L12 LaSn3 (space group Pm-3m), averaged over orientations, single crystal with fully diffuse surfaces
functional: PBEsol + a Boltzmann size-effect model
remark: not checked against measurements; its bulk resistivity comes from a calculation that missed its lab check; the lattice has imaginary phonons at 295 K in one or more functionals
resistivity at 295 K for a film thickness of 5 nm: 28.5 μΩ·cm
resistivity at 295 K for a film thickness of 10 nm: 23.7 μΩ·cm
resistivity at 295 K for a film thickness of 20 nm: 21.3 μΩ·cm
resistivity at 295 K for a film thickness of 50 nm: 20.0 μΩ·cm

ZrSi2 (space group Cmcm), (100) top surface, current in that plane and perpendicular to [001], single crystal with fully diffuse surfaces
functional: r²SCAN + a Boltzmann size-effect model
remark: not checked against measurements; its bulk resistivity comes from a calculation that missed its lab check
resistivity at 295 K for a film thickness of 5 nm: 71.6 μΩ·cm
resistivity at 295 K for a film thickness of 10 nm: 53.7 μΩ·cm
resistivity at 295 K for a film thickness of 20 nm: 43.7 μΩ·cm

B2 AuMg (space group No. 221), grain-boundary-free, perfectly rough surfaces (p = 0), orientationally averaged
functional: r²SCAN with spin–orbit coupling + a Boltzmann size-effect model
remark: not checked against measurements; its bulk resistivity comes from a calculation that missed its lab check
resistivity at 295 K for a film thickness of 5 nm: 15.7 μΩ·cm
resistivity at 295 K for a film thickness of 10 nm: 11.5 μΩ·cm
resistivity at 295 K for a film thickness of 20 nm: 9.21 μΩ·cm
resistivity at 295 K for a film thickness of 50 nm: 7.85 μΩ·cm

Os (space group P63/mmc), (0001) top surface, current in that plane and perpendicular to [11-20], single crystal with fully diffuse surfaces
functional: r²SCAN + a Boltzmann size-effect model
resistivity at 295 K for a film thickness of 5 nm: 12.2 μΩ·cm
resistivity at 295 K for a film thickness of 10 nm: 10.4 μΩ·cm
resistivity at 295 K for a film thickness of 20 nm: 9.42 μΩ·cm

C15 CaAl2, grain-boundary-free, perfectly rough surfaces (p = 0), orientationally averaged
functional: RPBE + a Boltzmann size-effect model
remark: not checked against measurements; its bulk resistivity comes from a calculation that missed its lab check
resistivity at 295 K for a film thickness of 5 nm: 21.6 μΩ·cm
resistivity at 295 K for a film thickness of 10 nm: 16.2 μΩ·cm
resistivity at 295 K for a film thickness of 20 nm: 13.4 μΩ·cm
resistivity at 295 K for a film thickness of 50 nm: 11.7 μΩ·cm

Os2Al3 (space group I4/mmm), averaged over orientations, single crystal with fully diffuse surfaces
functional: r²SCAN + a Boltzmann size-effect model
remark: not checked against measurements; its bulk resistivity comes from a calculation that missed its lab check
resistivity at 295 K for a film thickness of 5 nm: 43.3 μΩ·cm
resistivity at 295 K for a film thickness of 10 nm: 32.2 μΩ·cm
resistivity at 295 K for a film thickness of 20 nm: 26.2 μΩ·cm
resistivity at 295 K for a film thickness of 50 nm: 22.6 μΩ·cm

Cd2Lu (space group No. 191), grain-boundary-free, perfectly rough surfaces (p = 0), orientationally averaged
functional: PBEsol + a Boltzmann size-effect model
remark: not checked against measurements; its bulk resistivity comes from a calculation that missed its lab check; the phonons aren't converged; the lattice has imaginary phonons at 295 K in one or more functionals
resistivity at 295 K for a film thickness of 5 nm: 27.6 μΩ·cm
resistivity at 295 K for a film thickness of 10 nm: 21.8 μΩ·cm
resistivity at 295 K for a film thickness of 20 nm: 18.9 μΩ·cm
resistivity at 295 K for a film thickness of 50 nm: 17.2 μΩ·cm

cubic ZrAl3, single-crystalline, (001) top surface, I ∥ [100], specularity parameter p = 0 at all surfaces
functional: r²SCAN + a Boltzmann size-effect model
remark: not checked against measurements; its bulk resistivity comes from a calculation that missed its lab check
resistivity at 295 K for a film thickness of 5 nm: 18.7 μΩ·cm
resistivity at 295 K for a film thickness of 10 nm: 14.4 μΩ·cm
resistivity at 295 K for a film thickness of 20 nm: 12.1 μΩ·cm

Cu2As (space group No. 129), grain-boundary-free, perfectly rough surfaces (p = 0), orientationally averaged
functional: RPBE + a Boltzmann size-effect model
remark: not checked against measurements; its bulk resistivity comes from a calculation that missed its lab check
resistivity at 295 K for a film thickness of 5 nm: 27.8 μΩ·cm
resistivity at 295 K for a film thickness of 10 nm: 22.5 μΩ·cm
resistivity at 295 K for a film thickness of 20 nm: 19.8 μΩ·cm
resistivity at 295 K for a film thickness of 50 nm: 18.3 μΩ·cm

delta-Pd2Al3 (space group P-3m1), averaged over orientations, single crystal with fully diffuse surfaces
functional: r²SCAN + a Boltzmann size-effect model
remark: not checked against measurements; its bulk resistivity comes from a calculation that missed its lab check
resistivity at 295 K for a film thickness of 5 nm: 19.8 μΩ·cm
resistivity at 295 K for a film thickness of 10 nm: 13.6 μΩ·cm
resistivity at 295 K for a film thickness of 20 nm: 10.1 μΩ·cm
resistivity at 295 K for a film thickness of 50 nm: 7.76 μΩ·cm

SrPd5 (space group P6/mmm), (10-10) top surface, current in that plane and perpendicular to [0001], single crystal with fully diffuse surfaces
functional: r²SCAN + a Boltzmann size-effect model
remark: not checked against measurements; its bulk resistivity comes from a calculation that missed its lab check
resistivity at 295 K for a film thickness of 5 nm: 37.0 μΩ·cm
resistivity at 295 K for a film thickness of 10 nm: 29.8 μΩ·cm
resistivity at 295 K for a film thickness of 20 nm: 25.8 μΩ·cm

hexagonal SnNi3, single-crystalline, (11-20) top surface, I ∥ [0001], specularity parameter p = 0 at all surfaces
functional: r²SCAN + a Boltzmann size-effect model
remark: not checked against measurements; its bulk resistivity comes from a calculation that missed its lab check
resistivity at 295 K for a film thickness of 5 nm: 12.7 μΩ·cm
resistivity at 295 K for a film thickness of 10 nm: 9.86 μΩ·cm
resistivity at 295 K for a film thickness of 20 nm: 8.31 μΩ·cm

Ni4YB (space group No. 191), single-crystalline, (10-11) top surface, I ∥ [-12-10], specularity parameter p = 0 at all surfaces
functional: r²SCAN + a Boltzmann size-effect model
remark: not checked against measurements; its bulk resistivity comes from a calculation that missed its lab check
resistivity at 295 K for a film thickness of 5 nm: 50.2 μΩ·cm
resistivity at 295 K for a film thickness of 10 nm: 39.8 μΩ·cm
resistivity at 295 K for a film thickness of 20 nm: 34.1 μΩ·cm

CaAl4 (space group No. 139), single-crystalline, (001) top surface, I ∥ [100], specularity parameter p = 0 at all surfaces
functional: r²SCAN + a Boltzmann size-effect model
remark: not checked against measurements; its bulk resistivity comes from a calculation that missed its lab check
resistivity at 295 K for a film thickness of 5 nm: 26.8 μΩ·cm
resistivity at 295 K for a film thickness of 10 nm: 22.4 μΩ·cm
resistivity at 295 K for a film thickness of 20 nm: 20.1 μΩ·cm

face-centered cubic Ag, (001)-oriented single crystal, current in the (001) plane at 90° to [110], completely diffuse boundary scattering at the surfaces
functional: r²SCAN + a Boltzmann size-effect model
resistivity at 295 K for a film thickness of 5 nm: 6.68 μΩ·cm
resistivity at 295 K for a film thickness of 10 nm: 4.60 μΩ·cm
resistivity at 295 K for a film thickness of 20 nm: 3.36 μΩ·cm

fcc Al, (001)-oriented single crystal, current in the (001) plane at 90° to [110], completely diffuse boundary scattering at the surfaces
functional: r²SCAN + a Boltzmann size-effect model
resistivity at 295 K for a film thickness of 5 nm: 7.88 μΩ·cm
resistivity at 295 K for a film thickness of 10 nm: 5.29 μΩ·cm
resistivity at 295 K for a film thickness of 20 nm: 3.79 μΩ·cm

Rh3Sc (space group No. 221), (110)-oriented single crystal, current in the (110) plane at 90° to [001], completely diffuse boundary scattering at the surfaces
functional: r²SCAN + a Boltzmann size-effect model
remark: not checked against measurements; its bulk resistivity comes from a calculation that missed its lab check
resistivity at 295 K for a film thickness of 5 nm: 20.3 μΩ·cm
resistivity at 295 K for a film thickness of 10 nm: 17.3 μΩ·cm
resistivity at 295 K for a film thickness of 20 nm: 15.7 μΩ·cm

Ni2HfSi2 (space group No. 139), single-crystalline, (100) top surface, I ∥ [010], specularity parameter p = 0 at all surfaces
functional: r²SCAN + a Boltzmann size-effect model
remark: not checked against measurements; its bulk resistivity comes from a calculation that missed its lab check
resistivity at 295 K for a film thickness of 5 nm: 27.0 μΩ·cm
resistivity at 295 K for a film thickness of 10 nm: 21.3 μΩ·cm
resistivity at 295 K for a film thickness of 20 nm: 18.2 μΩ·cm

D011 NiAl3, single-crystalline, (100) top surface, I ∥ [001], specularity parameter p = 0 at all surfaces
functional: r²SCAN + a Boltzmann size-effect model
remark: not checked against measurements; its bulk resistivity comes from a calculation that missed its lab check
resistivity at 295 K for a film thickness of 5 nm: 28.8 μΩ·cm
resistivity at 295 K for a film thickness of 10 nm: 22.2 μΩ·cm
resistivity at 295 K for a film thickness of 20 nm: 18.6 μΩ·cm

LaOs2Si2 (space group I4/mmm), (110) top surface, current along [1-11], single crystal with fully diffuse surfaces
functional: r²SCAN + a Boltzmann size-effect model
remark: not checked against measurements; its bulk resistivity comes from a calculation that missed its lab check
resistivity at 295 K for a film thickness of 5 nm: 26.8 μΩ·cm
resistivity at 295 K for a film thickness of 10 nm: 20.9 μΩ·cm
resistivity at 295 K for a film thickness of 20 nm: 17.9 μΩ·cm

CuNiSb2 (space group No. 164), (10-11)-oriented single crystal, current in the (10-11) plane at 90° to [-12-10], completely diffuse boundary scattering at the surfaces
functional: r²SCAN + a Boltzmann size-effect model
remark: not checked against measurements; its bulk resistivity comes from a calculation that missed its lab check
resistivity at 295 K for a film thickness of 5 nm: 24.7 μΩ·cm
resistivity at 295 K for a film thickness of 10 nm: 18.0 μΩ·cm
resistivity at 295 K for a film thickness of 20 nm: 14.6 μΩ·cm

Pd2B (space group No. 58), (010)-oriented single crystal, current in the (010) plane at 90° to [001], completely diffuse boundary scattering at the surfaces
functional: r²SCAN + a Boltzmann size-effect model
remark: not checked against measurements; its bulk resistivity comes from a calculation that missed its lab check
resistivity at 295 K for a film thickness of 5 nm: 31.9 μΩ·cm
resistivity at 295 K for a film thickness of 10 nm: 20.6 μΩ·cm
resistivity at 295 K for a film thickness of 20 nm: 14.8 μΩ·cm

Al2Mg (space group No. 141), (100)-oriented single crystal, current in the (100) plane at 90° to [010], completely diffuse boundary scattering at the surfaces
functional: r²SCAN + a Boltzmann size-effect model
remark: not checked against measurements; its bulk resistivity comes from a calculation that missed its lab check
resistivity at 295 K for a film thickness of 5 nm: 14.4 μΩ·cm
resistivity at 295 K for a film thickness of 10 nm: 10.5 μΩ·cm
resistivity at 295 K for a film thickness of 20 nm: 8.45 μΩ·cm

α-MoSi2 (space group No. 139), grain-boundary-free, perfectly rough surfaces (p = 0), orientationally averaged
functional: r²SCAN + a Boltzmann size-effect model
remark: not checked against measurements; its bulk resistivity comes from a calculation that missed its lab check
resistivity at 295 K for a film thickness of 5 nm: 69.9 μΩ·cm
resistivity at 295 K for a film thickness of 10 nm: 45.1 μΩ·cm
resistivity at 295 K for a film thickness of 20 nm: 31.1 μΩ·cm
resistivity at 295 K for a film thickness of 50 nm: 21.9 μΩ·cm